Computed values

- amorphous InGaZnO4, Zn atom (bonded to 4 O; 3.83 Å from the defect) (the lower in coupling of 2 such) at an O vacancy holding two H (charge +2; as one H on metal and a hydroxyl; the missing O was bonded to 3 In and 1 Ga; nearest metals In at 2.1 Å, In at 2.2 Å, Ga at 2.3 Å, In at 2.4 Å and Ga at 3.4 Å): r²SCAN (remark: such values missed their lab check; a learned potential made the glass) ⁶⁷Zn quadrupole coupling C_Q (eQV_zz/h) 22.5 MHz, electric field gradient asymmetry parameter 0.55